DFT results

Q: What does r²SCAN give for a (10-1)-oriented monoclinic GaO4Ru surface in #14 (top layer 2 O, then GaRu)?
A: The position of filled surface states above the valence band edge is 0.17 eV and the mean of the two principal surface stresses (tension positive) is 1.0 N/m.

Task: estimate the r2SCAN+rVV10 result for a (110)-oriented cubic K3SbSe3 surface in #198 (top layer Se, then K).
Answer: position of filled surface states above the valence band edge 0.44 eV and mean of the two principal surface stresses (tension positive) -0.1 N/m